First-principles data

GGA-PBEsol gives the (100) surface of ScTaB2 (Pmn21) (6.3 Å film) an E_surf of 2.9 J/m^2.

SevenNet-l3i5 (machine-learned potential) predicts that the (100) facet of HfZrTi₂N₄ (I4/mmm) (6.6 Å thin film) has an E_surf of 1.5 J/m^2.

GGA-PBE gives the (101̄0) facet of wurtzite indium(III) nitride (P6₃mc) (6.1 Å thin film) an E_surf of 1.1 J/m^2.

DFT-LDA gives the (100) surface of RuB2 (Pmmn) (4.3 Å film) (remark: doubtful: it includes the strain energy of another functional's geometry) an E_surf of 3.6 J/m^2.

GGA-PBEsol gives the (100) facet of WMoSi₄ (C2/m) (3.9 Å thin film) an E_surf of 2.6 J/m^2.

MEAM (force field) predicts that the (010) facet of MnFe₂Co₂ (Imm2) (5.2 Å thin film) has an E_surf of 2.2 J/m^2.

PW91 gives the (001) surface of FeNi4 (Immm) (6.1 Å film) (remark: doubtful: it includes the strain energy of another functional's geometry) an E_surf of 2.3 J/m^2.

PET-OMat-S (machine-learned potential) gives the (010) facet of aluminum monoxycarbide (Ima2) (7.8 Å thin film) an E_surf of 1.3 J/m^2.